{"compound": "α-cristobalite SiO2(101) with an F coverage of 4.9 nm⁻²", "system": "ligand transfer F* + GeCl4 → Cl* + GeFCl3, which hands Cl to a top Si atom (originally bonded to 3 O and 1 F), in-plane supercell area: 1.63 nm2", "method": "ωB97M-V//r2SCAN+rVV10", "remark": "not checked against measurements", "adsorption energy before reaction (negative if bound) [eV]": -0.40, "reaction energy (from the separated reactants to the separated products) [eV]": 0.60, "reaction energy (from the separated reactants to the adsorbed products, before desorption) [eV]": 0.31, "desorption energy of the gaseous product [eV]": 0.29}
{"compound": "Cl-terminated Si(001)-(2×1) except at the reaction site", "system": "reaction C2H2(g) → C2H2* (addition to dangling bonds; one C atom bonds to each site) at the two atoms of one dimer (bare Ge and bare Ge), 2.36 nm² simulation cell", "method": "RPBE//r2SCAN+rVV10", "remark": "not checked against measurements", "adsorption energy before reaction (negative if bound) [eV]": -0.09, "reaction energy (from the separated reactants to the product) [eV]": -1.45}